First-principles data

Task: estimate the r²SCAN+rVV10 result for palladous sulfate (Cc).
Answer: electron band mass 1.30 m_0

Q: What does r²SCAN+U give for Cs₃MnO₄ (Imm2)?
A: The elastic tensor component C44 is 11.7 GPa, the elastic tensor component C55 is 4.5 GPa and the elastic tensor component C66 is 13.8 GPa.